Calculated properties

RPBE run on Sb at the coincidence interface of Mo(001) with TiN(001), one solute atom per 0.79 nm², matched at 8:9 surface cells, rotated by 45°, TiN strained by -0.7% and -0.7% (remark: not checked against measurements; an idealized interface, with no sites tried inside the TiN) finished: segregation energy from a substitutional site in bulk Mo (negative if bound) (most stable site) = -1.41 eV
LAK on r2SCAN geometries run on amorphous In-Ga-Zn oxide (In:Ga:Zn = 1:2:1), O atom (bonded to 2 Ga and 2 Zn; 3.39 Å from the defect) at an O vacancy (charge 0; the missing O was bonded to 2 Ga and 1 Zn; nearest metals Ga at 1.6 Å, Ga at 1.9 Å, Zn at 2.6 Å, Ga at 3.0 Å and Ga at 3.1 Å) (remark: such values missed their lab check; a learned potential made the glass) finished: quadrupole coupling C_Q of ¹⁷O = -3.59 MHz
HSE06 run on alpha-alumina, oxygen-site carbon complexed with oxygen-site carbon, charge 0, spin 1, about C1 symmetry, nucleus: O with 4 Al at 1.83 to 2.06 Å, 3.48 Å from the atom with the most spin finished: principal ¹⁷O hyperfine value (smallest in size) = -7.31 MHz, principal ¹⁷O hyperfine value (middle in size) = -7.36 MHz, principal ¹⁷O hyperfine value (largest in size) = -12.9 MHz, core-polarization part of the isotropic ¹⁷O hyperfine coupling = 1.23 MHz
r2SCAN run on Ta4N5 [I4/m], diffusion of interstitial boron (remark: not checked against measurements; the barrier for three-dimensional diffusion is at rougher settings; one hop wasn't confirmed by a DFT saddle, so a barrier may be higher; a lower path may have been missed) finished: migration barrier for diffusion in three dimensions (without zero-point energy) = 3.47 eV, migration barrier for diffusion in three dimensions (with zero-point energy) = 3.43 eV